Calculated properties

IrCl(CO)<sub>3</sub>* + Si* → Ir(CO)<sub>3</sub>* + SiCl* on Ir(111) predosed to 7.8 Si per nm² (slab area 1.03 × 10⁻¹⁴ cm² per cell) was studied in harmonic transition-state theory on optB88-vdW//rev-vdW-DF2 (remark: the same calculation in rev-vdW-DF2 missed its lab check on clean surfaces' barriers; a bond is so stretched that an adsorbate may be little more than its pieces; it may split as it lands; the barrier may be far too high, as the path may not begin at the reactant's lowest pose; only an estimate, as no saddle converged; may be too fast, as any rise to the separated fragments isn't counted), where its log10 of the forward rate constant in s⁻¹ (200 °C, per site at unit coverages) equals 3.1, its log10 of the forward rate constant in s⁻¹ (300 °C, per site at unit coverages) equals 4.7 and its log10 of the forward rate constant in s⁻¹ (400 °C, per site at unit coverages) equals 5.9.